Computed values

We ran r2SCAN+rVV10 on Ag2CdSnTe3S (Cm) and found that its per-atom electron population of the occupied Ag(4d) states is 9.9, its mean energy of the filled silver 4d states measured from the valence band edge is -3.87 eV, its per-atom electron population of the occupied Cd(4d) states is 10, its mean energy of the filled cadmium 4d states measured from the valence band edge is -8.83 eV, its per-atom electron population of the occupied Sn(5s) states is 1.4 and its mean energy of the filled tin 5s states measured from the valence band edge is -8.38 eV.

We ran r2SCAN+rVV10 on Ag₂CdS₄Sn (Pc, #7) and found that its per-atom electron population of the occupied Ag(4d) states is 9.8, its mean energy of the filled silver 4d states measured from the valence band edge is -2.89 eV, its per-atom electron population of the occupied Cd(4d) states is 10, its mean energy of the filled cadmium 4d states measured from the valence band edge is -8.20 eV, its per-atom electron population of the occupied Sn(5s) states is 1.2 and its mean energy of the filled tin 5s states measured from the valence band edge is -8.80 eV.

When GeS₃Se₄Y₈ (R3̄m, #166) is calculated with r2SCAN, the per-atom electron population of the occupied Y(4d) states is 2.1, the per-atom electron population of the occupied Ge(4s) states is 1.3, the germanium 4s band centre (filled states only, Fermi level at zero) is -8.92 eV, the per-atom electron population of the occupied Ge(4p) states is 3.2, the germanium 4p band centre (filled states only, Fermi level at zero) is -2.34 eV and the per-atom electron population of the occupied Se(4p) states is 4.7.

When Mg₂Rh₂Ti (Cmmm, #65) is calculated with r2SCAN, the per-atom electron population of the occupied Ti(3d) states is 2.8, the titanium 3d band centre (filled states only, Fermi level at zero) is -2.86 eV, the per-atom electron population of the occupied Rh(4d) states is 8.6 and the rhodium 4d band centre (filled states only, Fermi level at zero) is -2.96 eV.

When LaGaBr4 (C2/m) is calculated with r2SCAN+rVV10, the per-atom electron population of the occupied La(5d) states is 1.6, the per-atom electron population of the occupied La(4f) states is 0.2, the mean energy of the filled lanthanum 4f states measured from the valence band edge is -1.83 eV, the per-atom electron population of the occupied Ga(4s) states is 2.0, the mean energy of the filled gallium 4s states measured from the valence band edge is -2.75 eV and the per-atom electron population of the occupied Ga(4p) states is 0.9.

When Ga₅Ti₄Zn (P4/m, #83) is calculated with r2SCAN, the per-atom electron population of the occupied Ga(4p) states is 2.3 and the gallium 4p band centre (filled states only, Fermi level at zero) is -3.45 eV.

We ran r2SCAN+rVV10 on Al₂Te₅ (C2/m, #12) and found that its per-atom electron population of the occupied Al(3p) states is 1.8, its per-atom electron population of the occupied Te(5s) states is 1.8, its mean energy of the filled tellurium 5s states measured from the valence band edge is -10.92 eV, its per-atom electron population of the occupied Te(5p) states is 4.2 and its mean energy of the filled tellurium 5p states measured from the valence band edge is -2.63 eV.

We ran r2SCAN+rVV10 on C₁₃H₁₅N₃O₂S (P1̄, #2) and found that its per-atom electron population of the occupied N(2p) states is 3.7, its mean energy of the filled nitrogen 2p states measured from the valence band edge is -3.94 eV, its per-atom electron population of the occupied S(3p) states is 1.5 and its mean energy of the filled sulfur 3p states measured from the valence band edge is -7.57 eV.